Calculated properties

crystal, theory, remark, result
elementary step Al(N(CH3)3)(ads) → Al(ads) + N(CH3)3(ads) on the mixed Al/Ni-terminated NiAl(110) surface, r2SCAN+rVV10//rev-vdW-DF2, this method puts whole depositions too far uphill, reaction energy with each species adsorbed separately 0.61 eV
bond scission of adsorbed CH2CH(CH)O that gives CH2CH(C)O* and H* on molybdenum (321), RPBE//rev-vdW-DF2, -, activation energy from the adsorbed reactant 0.14 eV